Calculated properties

With PW6B95-D3(BJ)//ωB97X-D3(BJ), we obtain for the gas-phase ligand-exchange reaction Al(CH3)2Cl + Al(C2H5)3 → Al(C2H5)(CH3)2 + Al(C2H5)2Cl (remark: not checked against measurements) a reaction enthalpy ΔH_r (298 K) of -1.8 kJ mol⁻¹.

With r2SCAN-D4//PBE0-D3(BJ), we obtain for the gas-phase reaction Ir(Me-amd)(CO)2 + H2 → IrH(CO)2 + HMe-amd (Me-amd: N,N'-dimethylacetamidinato) (remark: not checked against measurements) a ΔrH(298 K) of 173.2 kJ mol⁻¹.

Calculations on the gas-phase reaction CoCp2 + SiH(NH2)3 → CoHCp + Si(NH2)3(cyclo[CHCHCHCHCH]) (second reactant: a molecular model of a hydride on nitride; surface modeled: silicon nitride) with ωB97M-V//ωB97X-D3(BJ) (remark: not checked against measurements) yield a reaction enthalpy ΔH_r (298 K) of 133.4 kJ mol⁻¹, a reaction Gibbs energy Δ_rG at 100 °C and 1 bar of 117.7 kJ mol⁻¹, a reaction Gibbs energy Δ_rG at 200 °C and 1 bar of 113.2 kJ mol⁻¹, a reaction Gibbs energy Δ_rG at 300 °C and 1 bar of 108.5 kJ mol⁻¹ and a reaction Gibbs energy Δ_rG at 400 °C and 1 bar of 103.7 kJ mol⁻¹.

Calculations on the gas-phase abstraction pathway from WOF4 + CH3 to WOF3 + CH3F with PBE0-D3(BJ)//ωB97X-D3(BJ) (remark: the same calculation in ωB97M-V missed its lab check on transition metals' reaction enthalpies; strong spin-orbit coupling is left out) yield a reaction enthalpy ΔH_r (298 K) of 72.4 kJ mol⁻¹.

Calculations on the gas-phase reaction OsCp2 + H2O → OsCp(OH) + CpH with ωB97M-V//PBE0-D3(BJ) (remark: not checked against measurements) yield a ΔrH(298 K) of 267.1 kJ mol⁻¹, a Δ_rG (298 K, 1 bar) of 247 kJ mol⁻¹, a Δ_rG (500 K, 1 bar) of 234 kJ mol⁻¹ and a Δ_rG (700 K, 1 bar) of 222 kJ mol⁻¹.

With r2SCAN-D4//ωB97X-D3(BJ), we obtain for the gas-phase reaction Al(CH3CH(CH3)O)(CH3)2 + SiH(NH2)3 → AlH(CH3)2 + Si(NH2)3(OCH(CH3)2) (second reactant: a molecular model of a hydride on nitride; surface modeled: silicon nitride) (remark: not checked against measurements) a reaction enthalpy ΔH_r (298 K) of 23.4 kJ mol⁻¹.

Calculations on the gas-phase conversion of IrCl3 to IrCl2I via protonolysis by HI with release of HCl with CCSD(T)//ωB97X-D3(BJ) (remark: the same calculation in ωB97M-V missed its lab check on transition metals' reaction enthalpies; strong spin-orbit coupling is left out) yield a reaction enthalpy ΔH_r (298 K) of -61.6 kJ mol⁻¹.

With ωB97M-V//PBE0-D3(BJ), we obtain for the gas-phase reaction Al(C2H5)I2 → Al(C2H5)I + I (remark: not checked against measurements) a heat of reaction, ΔH, at 298 K of 337.2 kJ mol⁻¹.

Calculations on the gas-phase reaction CH3CH2CCH → CH2CCH + CH3 with PBE0-D3(BJ) yield a heat of reaction, ΔH, at 298 K of 314.9 kJ mol⁻¹ and an entropy change on reaction at a temperature of 298 K and a pressure of 1 bar of 160 J/(mol K).

Calculations on the gas-phase reaction Zn(C2H5)(hfac) → Zn + CH3CH2OC(CF3)CHC(CF3)O (hfac: hexafluoroacetylacetonate) with RPBE//PBE0-D3(BJ) (remark: not checked against measurements) yield a heat of reaction, ΔH, at 298 K of 153.3 kJ mol⁻¹.

Calculations on the gas-phase reaction NbBr5 → NbBr4 + Br with ωB97M(2)//PBE0-D3(BJ) (remark: not checked against measurements) yield a heat of reaction, ΔH, at 298 K of 212.9 kJ mol⁻¹.

With PW6B95-D3(BJ)//ωB97X-D3(BJ), we obtain for the gas-phase ligand-exchange reaction MoO2I2 + Zn(C2H5)2 → MoO2(C2H5)I + Zn(C2H5)I (remark: not checked against measurements) a reaction enthalpy ΔH_r (298 K) of -64.7 kJ mol⁻¹.